DFT results

MgO in Fm-3m, B on Mg's site next to a vacancy of O, charge +2, spin 1/2, about Cs symmetry, nucleus: Mg with 5 O at 2.03 to 2.21 Å, 3.05 Å from the atom with the most spin, mean of 2 alike
functional: r2SCAN on HSE06 geometries
remark: the isotropic part lacks core polarization
²⁵Mg isotropic hyperfine coupling constant: -17.0 MHz
b(²⁵Mg) = (A∥ − a)/2: -1.77 MHz